Calculated properties

Within harmonic transition-state theory on rev-vdW-DF2, *SiHBr3 → *SiHBr2 + *Br on Mo5Si3(110) (Si-terminated) (remark: this method missed its lab check on barriers) is found to have a log10 of the forward rate constant in s⁻¹ (200 °C) of 8.8, a log10 of the forward rate constant in s⁻¹ (300 °C) of 9.5, a log10 of the forward rate constant in s⁻¹ (400 °C) of 9.9, a log10 of the backward rate constant in s⁻¹ (300 °C, per site at unit coverages) of -9.4 and a log10 of the reaction probability per collision from the gas (300 °C) of -2.8.
Within harmonic transition-state theory on RPBE//rev-vdW-DF2, the reaction SiH2Cl2* → SiH2Cl* + Cl* on Si-terminated Mo3Si(110) precovered with 7.4 Br per nm² (1.35 nm² cell) (remark: the reactant is unbound in this method, so this means little) is found to have a log10 of the forward rate constant in s⁻¹ (200 °C) of -23.7, a log10 of the forward rate constant in s⁻¹ (300 °C) of -17.6 and a log10 of the forward rate constant in s⁻¹ (400 °C) of -13.4.
the reaction AlCpCl* → AlCl* + (Cp)* on Al/Cu-terminated η2-CuAl(001) (axes b < c < a) was studied in harmonic transition-state theory on optB88-vdW//rev-vdW-DF2 (remark: the same calculation in rev-vdW-DF2 missed its lab check on barriers), where its log10 of the forward rate constant in s⁻¹ (200 °C) equals 9.3, its log10 of the forward rate constant in s⁻¹ (300 °C) equals 9.7, its log10 of the forward rate constant in s⁻¹ (400 °C) equals 10.1 and its log10 of the backward rate constant in s⁻¹ (300 °C, per site at unit coverages) equals 6.8.
Within harmonic transition-state theory on r²SCAN+rVV10//rev-vdW-DF2, the reaction MoO2(acac)2* → MoO(acac)2* + O* on Mo(110) precovered with 4.6 NH per nm² (1.75 nm² cell, acac: acetylacetonate) (remark: the same calculation in rev-vdW-DF2 missed its lab check on clean surfaces' barriers; the barrier may be too high, as the path starts above the reactants' lowest state; the layer rearranges into a higher form than its reference, and a lower one may exist; may be too fast, as any rise to the separated fragments isn't counted) is found to have a log10 of the forward rate constant in s⁻¹ (200 °C) of 6.0, a log10 of the forward rate constant in s⁻¹ (300 °C) of 7.3, a log10 of the forward rate constant in s⁻¹ (400 °C) of 8.2 and a log10 of the reaction probability per collision from the gas (300 °C, if the layer doesn't block it) of 0.0.
Within harmonic transition-state theory on optB88-vdW//rev-vdW-DF2, Cl loss from adsorbed AlCl2 to give AlCl* and Cl* on the Al/Co termination of CoAl(110) after preadsorption of 5.5 P atoms nm⁻² (0.91 nm² of surface per periodic cell) (remark: the same calculation in rev-vdW-DF2 missed its lab check on clean surfaces' barriers; the program warned about an electronic state; the saddle has no imaginary mode on a rigid slab; the surface itself rearranges) is found to have a log10 of the forward rate constant in s⁻¹ (200 °C) of 1.2, a log10 of the forward rate constant in s⁻¹ (300 °C) of 3.1 and a log10 of the forward rate constant in s⁻¹ (400 °C) of 4.5.
the reaction Ru(CH2C(CH)CH2)* → Ru* + CH2C(CH)CH2* on Al/Ru-terminated RuAl(110) was studied in harmonic transition-state theory on r²SCAN+rVV10//rev-vdW-DF2 (remark: the same calculation in rev-vdW-DF2 missed its lab check on barriers; the barrier may be far too high, as the path may not begin at the reactant's lowest pose; the slab's lower magnetic state isn't used), where its log10 of the forward rate constant in s⁻¹ (200 °C) equals 1.0, its log10 of the forward rate constant in s⁻¹ (300 °C) equals 3.0, its log10 of the forward rate constant in s⁻¹ (400 °C) equals 4.5 and its log10 of the backward rate constant in s⁻¹ (300 °C, per site at unit coverages) equals 7.8.
Within harmonic transition-state theory on r²SCAN+rVV10//rev-vdW-DF2, HfBr2* + H* -> HfBr* + HBr* on Hf/N-terminated HfN (100) (remark: the same calculation in rev-vdW-DF2 missed its lab check on barriers; a lower path, on which other bonds change too, may exist; freeing the products takes more than this barrier; a reactant or product has no intact minimum) is found to have a log10 of the forward rate constant in s⁻¹ (200 °C, per site at unit coverages) of -26.6, a log10 of the forward rate constant in s⁻¹ (300 °C, per site at unit coverages) of -19.6 and a log10 of the forward rate constant in s⁻¹ (400 °C, per site at unit coverages) of -14.7.
the reaction of Ir(acac)3* with O* on Ir(100) to give Ir(CH3C(O)CHC(CH2)O)(acac)2* and OH* (acac: acetylacetonate) was studied in harmonic transition-state theory on r²SCAN+rVV10//rev-vdW-DF2 (remark: the same calculation in rev-vdW-DF2 missed its lab check on barriers; the barrier may be too low, as DFT didn't follow the whole path), where its log10 of the forward rate constant in s⁻¹ (200 °C, per site at unit coverages) equals 4.8, its log10 of the forward rate constant in s⁻¹ (300 °C, per site at unit coverages) equals 6.1, its log10 of the forward rate constant in s⁻¹ (400 °C, per site at unit coverages) equals 7.0 and its log10 of the backward rate constant in s⁻¹ (300 °C, per site at unit coverages) equals -10.8.
the reaction Rh(EtCp)(cod)* → Rh(cod)* + (EtCp)* on Rh(211) precovered with 1.1 (EtCp) per nm² (1.78 nm² cell, cod: 1,5-cyclooctadiene) was studied in harmonic transition-state theory on rev-vdW-DF2 (remark: this method missed its lab check on clean surfaces' barriers; an adsorbate's ring lies on the surface, and has nearly left its metal; may be too fast, as any rise to the separated fragments isn't counted), where its log10 of the forward rate constant in s⁻¹ (200 °C) equals 11.8, its log10 of the forward rate constant in s⁻¹ (300 °C) equals 11.9 and its log10 of the forward rate constant in s⁻¹ (400 °C) equals 12.0.
Cl loss from adsorbed CoCl2 to give CoCl* and Cl* on the Co/Si termination of CoSi(100) after preadsorption of 5.1 I atoms nm⁻² (1.17 nm² of surface per periodic cell) was studied in harmonic transition-state theory on rev-vdW-DF2 (remark: this method missed its lab check on clean surfaces' barriers; the layer rearranges into a higher form than its reference, and a lower one may exist; the search may have missed a lower arrangement of the layer), where its log10 of the forward rate constant in s⁻¹ (200 °C) equals 7.1, its log10 of the forward rate constant in s⁻¹ (300 °C) equals 8.0, its log10 of the forward rate constant in s⁻¹ (400 °C) equals 8.6, its log10 of the backward rate constant in s⁻¹ (300 °C, per site at unit coverages) equals 8.3 and its log10 of the reaction probability per collision from the gas (300 °C, if the layer doesn't block it) equals 0.0.
the reaction SiHBr3* → SiBr3* + H* on Si/Ti-terminated C54-TiSi2(131) (axes a < b < c) was studied in harmonic transition-state theory on optB88-vdW//rev-vdW-DF2 (remark: the same calculation in rev-vdW-DF2 missed its lab check on barriers; it probably has a faster way to split), where its log10 of the forward rate constant in s⁻¹ (200 °C) equals 12.8, its log10 of the forward rate constant in s⁻¹ (300 °C) equals 12.9, its log10 of the forward rate constant in s⁻¹ (400 °C) equals 12.9, its log10 of the backward rate constant in s⁻¹ (300 °C, per site at unit coverages) equals 0.6 and its log10 of the reaction probability per collision from the gas (300 °C) equals 0.0.
Within harmonic transition-state theory on r²SCAN+rVV10//rev-vdW-DF2, the decomposition of Rh(CH2CHCH2)(CH2CHCH)* to Rh(CH2CHCH2)* + CH2CHCH* on the (110) face of RhAl terminated by both aluminum and rhodium and carrying 11.9 Al adatoms per square nanometer (1.01 nm² of surface per periodic cell) (remark: the same calculation in rev-vdW-DF2 missed its lab check on clean surfaces' barriers; DFT didn't follow the whole path) is found to have a log10 of the forward rate constant in s⁻¹ (200 °C) of 9.7, a log10 of the forward rate constant in s⁻¹ (300 °C) of 10.3, a log10 of the forward rate constant in s⁻¹ (400 °C) of 10.7 and a log10 of the backward rate constant in s⁻¹ (300 °C, per site at unit coverages) of -3.9.
Within harmonic transition-state theory on optB88-vdW//rev-vdW-DF2, the formation of Al(CH3)2* and Cl* from Al(CH3)2Cl* on the Al/Ni-terminated NiAl(110) slab with PF3 preadsorbed at a surface density of 3.2 nm⁻² (0.94 nm² of surface per periodic cell) (remark: the same calculation in rev-vdW-DF2 missed its lab check on clean surfaces' barriers; it may split as it lands; no saddle was found on the path; may be too fast, as any rise to the separated fragments isn't counted) is found to have a log10 of the forward rate constant in s⁻¹ (200 °C) of 11.2, a log10 of the forward rate constant in s⁻¹ (300 °C) of 11.6 and a log10 of the forward rate constant in s⁻¹ (400 °C) of 11.9.
RuCl2(CO)3* + Al* → RuCl(CO)3* + AlCl* on Ru(0001) (13.2 Al/nm² precoverage) (1.59 nm² of surface per periodic cell) was studied in harmonic transition-state theory on RPBE//rev-vdW-DF2 (remark: an adsorbed state may be short-lived; it may split as it lands; the surface itself rearranges; the search may have missed a lower arrangement of the layer; only an estimate, as no saddle converged; may be too fast, as any rise to the separated fragments isn't counted), where its log10 of the forward rate constant in s⁻¹ (200 °C, per site at unit coverages) equals 13.0, its log10 of the forward rate constant in s⁻¹ (300 °C, per site at unit coverages) equals 13.1 and its log10 of the forward rate constant in s⁻¹ (400 °C, per site at unit coverages) equals 13.1.
the reaction SiH3N(CH3)2* → SiH2N(CH3)2* + H* on Si-terminated PtSi(011) (axes b < a < c) precovered with 3.8 PF3 per nm² (1.58 nm² of surface per periodic cell) was studied in harmonic transition-state theory on rev-vdW-DF2 (remark: this method missed its lab check on clean surfaces' barriers; the layer rearranges into a lower form than its reference; counts from the reactant's rearranged layer; may be too fast, as any rise to the separated fragments isn't counted), where its log10 of the forward rate constant in s⁻¹ (200 °C) equals 4.0, its log10 of the forward rate constant in s⁻¹ (300 °C) equals 5.4 and its log10 of the forward rate constant in s⁻¹ (400 °C) equals 6.4.
Within harmonic transition-state theory on r²SCAN+rVV10//rev-vdW-DF2, the reaction Si2Cl6* → SiCl2SiCl3* + Cl* on Ni/Si-terminated NiSi(111) precovered with 1.9 Me-amd per nm² (1.54 nm² cell, Me-amd: N,N'-dimethylacetamidinate) (remark: the same calculation in rev-vdW-DF2 missed its lab check on clean surfaces' barriers; the search may have missed a lower arrangement of the layer; may be too fast, as any rise to the separated fragments isn't counted) is found to have a log10 of the forward rate constant in s⁻¹ (200 °C) of 5.1, a log10 of the forward rate constant in s⁻¹ (300 °C) of 6.5, a log10 of the forward rate constant in s⁻¹ (400 °C) of 7.4 and a log10 of the reaction probability per collision from the gas (300 °C, if the layer doesn't block it) of -4.7.
the reaction SiHCl3* → SiCl3* + H* on Si-terminated MnP-type RhSi(011) (axes b < a < c) precovered with 3.8 PF3 per nm² (1.58 nm² of surface per periodic cell) was studied in harmonic transition-state theory on RPBE//rev-vdW-DF2 (remark: may be too fast, as any rise to the separated fragments isn't counted; the reactant is unbound in this method, so this means little), where its log10 of the forward rate constant in s⁻¹ (200 °C) equals -0.4, its log10 of the forward rate constant in s⁻¹ (300 °C) equals 1.6 and its log10 of the forward rate constant in s⁻¹ (400 °C) equals 3.1.
the decomposition of adsorbed Si3H8 to adsorbed SiH3SiH2SiH2 and adsorbed H on silicon-terminated NbSi2(10-12) with 13.7 preadsorbed silicon atoms per square nanometer (1.53 nm² of surface per periodic cell) was studied in harmonic transition-state theory on rev-vdW-DF2 (remark: this method missed its lab check on clean surfaces' barriers; the layer has a lower arrangement that the search missed), where its log10 of the forward rate constant in s⁻¹ (200 °C) equals 4.9, its log10 of the forward rate constant in s⁻¹ (300 °C) equals 6.1, its log10 of the forward rate constant in s⁻¹ (400 °C) equals 6.9, its log10 of the backward rate constant in s⁻¹ (300 °C, per site at unit coverages) equals -0.7 and its log10 of the reaction probability per collision from the gas (300 °C) equals -5.3.
the reaction CH4* → CH3* + H* on Al/Cu-terminated θ-CuAl2(101) was studied in harmonic transition-state theory on RPBE//rev-vdW-DF2, where its log10 of the forward rate constant in s⁻¹ (200 °C) equals -7.4, its log10 of the forward rate constant in s⁻¹ (300 °C) equals -4.3, its log10 of the forward rate constant in s⁻¹ (400 °C) equals -2.1, its log10 of the backward rate constant in s⁻¹ (300 °C, per site at unit coverages) equals 0.4 and its log10 of the reaction probability per collision from the gas (300 °C) equals -17.1.
the reaction Si(CH3)3(OC(CH3)(CHC(CH3)(O)))* → Si(CH3)2(OC(CH3)(CHC(CH3)(O)))* + CH3* on Ni(111) was studied in harmonic transition-state theory on optB88-vdW//rev-vdW-DF2 (remark: the same calculation in rev-vdW-DF2 missed its lab check on barriers), where its log10 of the forward rate constant in s⁻¹ (200 °C) equals -0.1, its log10 of the forward rate constant in s⁻¹ (300 °C) equals 2.0, its log10 of the forward rate constant in s⁻¹ (400 °C) equals 3.5, its log10 of the backward rate constant in s⁻¹ (300 °C, per site at unit coverages) equals 0.3 and its log10 of the reaction probability per collision from the gas (300 °C) equals -1.4.
*AlHI2 → *AlHI + *I on Ni2Al3(10-11) (Al-terminated) was studied in harmonic transition-state theory on RPBE//rev-vdW-DF2, where its log10 of the forward rate constant in s⁻¹ (200 °C) equals 10.5, its log10 of the forward rate constant in s⁻¹ (300 °C) equals 10.8, its log10 of the forward rate constant in s⁻¹ (400 °C) equals 11.0, its log10 of the backward rate constant in s⁻¹ (300 °C, per site at unit coverages) equals 7.1 and its log10 of the reaction probability per collision from the gas (300 °C) equals 0.0.
HBr* → Br* + H* on Al-terminated Al3Ti(110) with 8.6 Br/nm² preadsorbed (1.4 nm² of surface per periodic cell) was studied in harmonic transition-state theory on rev-vdW-DF2 (remark: this method missed its lab check on clean surfaces' barriers; the surface itself rearranges; the layer rearranges into a lower form than its reference; the layer has a lower arrangement that the search missed; counts from the reactant's rearranged layer; may include a further rebuilding of the surface), where its log10 of the forward rate constant in s⁻¹ (200 °C) equals 2.0, its log10 of the forward rate constant in s⁻¹ (300 °C) equals 3.6 and its log10 of the forward rate constant in s⁻¹ (400 °C) equals 4.7.
Within harmonic transition-state theory on rev-vdW-DF2, CH3CCH* → CH3CC* + H* on W(110) (remark: this method missed its lab check on barriers) is found to have a log10 of the forward rate constant in s⁻¹ (200 °C) of 2.9, a log10 of the forward rate constant in s⁻¹ (300 °C) of 4.8, a log10 of the forward rate constant in s⁻¹ (400 °C) of 6.1, a log10 of the backward rate constant in s⁻¹ (300 °C, per site at unit coverages) of 3.7 and a log10 of the reaction probability per collision from the gas (300 °C) of 0.0.
the elementary step SiHBr* → SiH* + Br* on the Si-terminated (210) surface of HfSi (cell with b < c < a) was studied in harmonic transition-state theory on r²SCAN+rVV10//rev-vdW-DF2 (remark: the same calculation in rev-vdW-DF2 missed its lab check on barriers), where its log10 of the forward rate constant in s⁻¹ (200 °C) equals 12.2, its log10 of the forward rate constant in s⁻¹ (300 °C) equals 12.3, its log10 of the forward rate constant in s⁻¹ (400 °C) equals 12.3 and its log10 of the backward rate constant in s⁻¹ (300 °C, per site at unit coverages) equals 11.0.